hybrid DFT (HSE06) gives an O vacancy in the interfacial region of orthorhombic Hf0.5Zr0.5O2(100) on amorphous Al2O3 (a-Al2O3 side, 1.3 Å from interface 1, site with 3 Al nearest neighbors) (remark: one site in one model; shallow levels aren't counted; includes a wider rearrangement of the stack; a lower structure may be missing) a stable charge with the Fermi level at the VBM of orthorhombic Hf0.5Zr0.5O2 of 2 e and a stable charge with the Fermi level at the CBM of orthorhombic Hf0.5Zr0.5O2 of 0.00 e.
TASK predicts that interstitial O near the orthorhombic Hf0.5Zr0.5O2(100)/amorphous SiO2 interface (5.6 Å into the orthorhombic Hf0.5Zr0.5O2 from interface 2, bonded to 2 Hf + 1 O at charge 0, bonded to 2 Hf + 1 Zr at charge -2) (remark: one site in one model; shallow levels aren't counted) has a stable charge with the Fermi level at the VBM of orthorhombic Hf0.5Zr0.5O2 of 0.00 e and a stable charge with the Fermi level at the CBM of orthorhombic Hf0.5Zr0.5O2 of -2 e.